First-principles data

Q: What does HISS give for Al on Si's site in HfSiO4 (I41/amd) (net spin 1 μB at charge 0 and 0 μB at charge -1) (remark: the same atoms are lower as another defect; such values missed their lab check)?
A: The 0 K emission peak width (FWHM) for capture of a CBM electron by the 0 charge state is 0.61 eV.

Q: What does r2SCAN give for Ag(Si) in 4H-SiC (P6₃mc) (hexagonal Si site, spin moment 1 μB in charge state -2 and 0 μB in charge state -3, metastable in charge state -3) (remark: such values missed their lab check)?
A: The PL FWHM (0 K, hole capture, initial charge -3) is 0.31 eV.

Task: estimate the HSE06 result for Nᵢ in monoclinic HfO₂ (P2₁/c) (net spin moment: 1 μB for charge +2, 0 μB for charge +1) (remark: such values missed their lab check).
Answer: 0 K emission peak width (FWHM) for capture of a CBM electron by the +2 charge state 0.46 eV

Q: What does HSE06 give for Au(Ga) in GaP (net spin moment: 2 μB for charge 0, 1 μB for charge -1) (remark: the spin is unsure; such values missed their lab check)?
A: The 0 K emission peak width (FWHM) for capture of a CBM electron by the 0 charge state is 0.12 eV and the PL FWHM (0 K, hole capture, initial charge -1) is 0.13 eV.